## Ti dopant in an asymmetrical Σ9 [11̄0] (111)/(1̄1̄5) tilt grain boundary of FCC Cu, one segregated atom for every 1.00 nm² of boundary
RPBE results
remark: the same calculation in r2SCAN missed its lab check
minimum segregation energy over all sites, relative to a substitutional site in bulk Cu (negative if bound): -0.26 eV